r2SCAN+U shifted to the HSE06 gap predicts that LaVF6 (Fm-3m) has a refractive index in the long-wavelength limit of 1.42, an electronic part of the relative permittivity (ε_el) of 2.02, an index of refraction n for 589 nm light of 1.43, a ν_d of 62, a direct-transition absorption onset at α = 1 × 10⁴ cm⁻¹ of 3.76 eV and a calculated absorption onset relative to the band gap of 0.20 eV.